DFT results

We ran PBEsol on Hf2InC in R3m and found that its density of states within about 0.2 eV of the Fermi level is 0.238 states/eV per atom and its mean Fermi velocity is 6.196 10⁵ m/s.

We ran PBEsol on AlAuPt2 in P4/mmm, tetragonal (on the lattice of Pt2CuAl) and found that its density of states within about 0.2 eV of the Fermi level is 0.210 states/eV per atom.

We ran LDA on PbZnAg2Te4 in I-42m, tetragonal and found that its density of states within about 0.2 eV of the Fermi level is 0.386 states/eV per atom.

When InNb3 in Pm-3n, cubic is calculated with r2SCAN+SOC, the density of states within about 0.2 eV of the Fermi level is 1.478 states/eV per atom.

We ran PBEsol+D3(BJ) on Ag2CuSr3As3 in R32, rhombohedral (-3% biaxial strain in the (10-10) plane) and found that its density of states within about 0.2 eV of the Fermi level is 0.176 states/eV per atom.

When AlPd2Ba in P63/mmc, hexagonal is calculated with mBEEF, the density of states within about 0.2 eV of the Fermi level is 0.442 states/eV per atom.

We ran r2SCAN on Zn3Al5 in Cmmm and found that its density of states within about 0.2 eV of the Fermi level is 0.319 states/eV per atom.

We ran PBEsol on Ag2Te in P63/mmc and found that its density of states within about 0.2 eV of the Fermi level is 0.315 states/eV per atom.

When Zn2Pd2MgBa in P-3m1, trigonal is calculated with LDA, the density of states within about 0.2 eV of the Fermi level is 0.412 states/eV per atom.

When Ni5CoPtFe in P4/mmm, tetragonal is calculated with PBEsol, the density of states within about 0.2 eV of the Fermi level is 1.143 states/eV per atom, the spin polarisation near the Fermi level is -65.59 %, the shear modulus (Hill average) is 107.4 GPa, the Young's modulus (Hill average) is 278.9 GPa, the elastic constant C11 is 321.3 GPa and the elastic constant C12 is 184.8 GPa.

We ran LDA on VO2(R) (at 2.5 GPa) and found that its density of states within about 0.2 eV of the Fermi level is 0.772 states/eV per atom and its largest spin moment on one atom is 0.000 μB.

When GaCuTa4 in I422, tetragonal is calculated with MS2, the density of states within about 0.2 eV of the Fermi level is 0.657 states/eV per atom.

When NbTaCN in P-6m2, hexagonal is calculated with optB88-vdW, the density of states within about 0.2 eV of the Fermi level is 0.513 states/eV per atom.

When AlGaAsN in P3m1, trigonal is calculated with TASK, the density of states within about 0.2 eV of the Fermi level is 0.090 states/eV per atom.

We ran vdW-DF-C09 on PdScP in P-62m, hexagonal and found that its density of states within about 0.2 eV of the Fermi level is 0.199 states/eV per atom.

We ran PBEsol+SOC on GaIn2Zr in I4/mmm, tetragonal (at 0.5 GPa) and found that its density of states within about 0.2 eV of the Fermi level is 0.302 states/eV per atom and its mean Fermi velocity is 7.196 10⁵ m/s.

We ran r2SCAN on Cd2AgSc in Fm-3m, cubic (-0.8% biaxial strain in the (111) plane) and found that its density of states within about 0.2 eV of the Fermi level is 0.419 states/eV per atom, its mean Fermi velocity is 5.909 10⁵ m/s, its energy relative to the unstrained cell is 1.390 meV/atom and its mean in-plane stress, positive in tension is -1.458 GPa.

When FeAsS4 in C2/m is calculated with r2SCAN+rVV10+SOC (remark: not the ground state), the density of states within about 0.2 eV of the Fermi level is 0.044 states/eV per atom, the largest spin moment on one atom is 1.190 μB and the largest orbital moment on one atom, in size is 0.032 μB.

We ran r2SCAN on PdIrGe in P-62m, hexagonal and found that its density of states within about 0.2 eV of the Fermi level is 0.590 states/eV per atom.

When Cu3Ni2Zr in P6/mmm, hexagonal is calculated with SOGGA, the density of states within about 0.2 eV of the Fermi level is 0.568 states/eV per atom, the Drude plasma energy (mean over directions) is 4.228 eV, the Drude plasma energy (in the basal plane) is 3.422 eV, the Drude plasma energy (along c) is 5.497 eV, the resistivity times mean free path, ρλ (mean over directions) is 12.16 10⁻¹⁶ Ω m² and the resistivity times mean free path, ρλ (in the basal plane) is 17.29 10⁻¹⁶ Ω m².

We ran PBEsol+SOC on RbErTe2 in R-3m and found that its density of states within about 0.2 eV of the Fermi level is 1.590 states/eV per atom, its largest spin moment on one atom is 2.471 μB and its largest orbital moment on one atom, in size is 3.888 μB.

We ran r2SCAN on SnCSi in Imm2, orthorhombic and found that its density of states within about 0.2 eV of the Fermi level is 0.187 states/eV per atom.

We ran PBEsol+U on Gd2B in R-3m and found that its density of states within about 0.2 eV of the Fermi level is 0.979 states/eV per atom, its mean Fermi velocity is 2.652 10⁵ m/s, its spin polarisation near the Fermi level is -11.25 % and its largest spin moment on one atom is 7.102 μB.

We ran HSE06 on AuGeAs2 in C2/m (+2% biaxial strain in the (100) plane) and found that its density of states within about 0.2 eV of the Fermi level is 0.247 states/eV per atom, its mean Fermi velocity is 10.27 10⁵ m/s, its energy relative to the unstrained cell is 7.415 meV/atom and its mean in-plane stress, positive in tension is 2.870 GPa.

We ran HLE17 on GaGeSbSe4 in R3m, rhombohedral and found that its density of states within about 0.2 eV of the Fermi level is 0.088 states/eV per atom.

We ran BLYP on Sn2AlGaFe4 in Pmmm, orthorhombic and found that its density of states within about 0.2 eV of the Fermi level is 0.954 states/eV per atom and its largest spin moment on one atom is 0.021 μB.

When MoNbSi2 in Imm2, orthorhombic is calculated with r2SCAN+SOC, the density of states within about 0.2 eV of the Fermi level is 0.570 states/eV per atom and the mean Fermi velocity is 3.351 10⁵ m/s.

When Sn3Si6C in Imm2, orthorhombic (+2% biaxial strain in the (001) plane) is calculated with rev-vdW-DF2, the density of states within about 0.2 eV of the Fermi level is 0.152 states/eV per atom, the energy relative to the unstrained cell is 7.114 meV/atom and the mean in-plane stress, positive in tension is 2.413 GPa.

We ran mBEEF on KO8 in I4mm and found that its density of states within about 0.2 eV of the Fermi level is 0.485 states/eV per atom.

When RuMoVTi in F-43m, cubic (on the lattice of TiVMoCo) is calculated with r2SCAN, the density of states within about 0.2 eV of the Fermi level is 0.694 states/eV per atom, the mean Fermi velocity is 4.501 10⁵ m/s, the Drude plasma energy (mean over directions) is 6.359 eV and the resistivity times mean free path, ρλ (mean over directions) is 6.784 10⁻¹⁶ Ω m².

When Ta2Se in P4/nmm (+1% biaxial strain in the (001) plane) is calculated with rVV10, the density of states within about 0.2 eV of the Fermi level is 0.681 states/eV per atom, the energy relative to the unstrained cell is 3.394 meV/atom and the mean in-plane stress, positive in tension is 2.871 GPa.

When Al2ZnAu3 in P4/mmm, tetragonal (on the lattice of Ni3ZnAl2) is calculated with HSE06, the density of states within about 0.2 eV of the Fermi level is 0.169 states/eV per atom.